First-principles data

hydroxylated m-HfO2(-111) (terminal OH: 2.3 nm⁻², bridging OH: 2.3 nm⁻²) with 0.8 nm⁻² Br replacing OH, recoil ejection of Hf from the surface, kick along the outward normal to the Hf atom, which has 6 Hf-O and 1 Hf-Br bonds to the surface and lies 2.12 Å below the highest atom, 1.31 nm² cell at 0 K
functional: RPBE on r²SCAN geometries
remark: not checked against measurements
neutral Hf removal energy at frozen geometry: 22.32 eV

dimerized Si(100) (2×1) carrying 0.8 F atoms/nm² on former OH sites of an adlayer of one OH and one H per dimer, with all OH lined up on one side of the row, recoil ejection of SiF from the surface, kick along the outward normal to the group SiF as a whole, which has 3 Si-Si bonds to the surface and whose Si lies 2.11 Å below the highest atom, 1.18 nm² cell at 0 K
functional: HSE06 on r²SCAN geometries
remark: the same calculation in r2SCAN missed its lab check on differences between elements' cohesive energies
ΔE for removal of neutral SiF to infinity (all atoms frozen): 6.46 eV

HCl-modified a-InGaZnO4 (3.4 HCl per nm² added to the bare surface), recoil ejection of Cl from the surface, kick along the outward normal to the Cl atom, which has 1 Cl-In bond to the surface and lies 0.01 Å below the highest atom, 1.16 nm² cell at 0 K
functional: RPBE on r²SCAN geometries
remark: not checked against measurements; a learned potential made the glass
neutral Cl removal energy at frozen geometry: 3.60 eV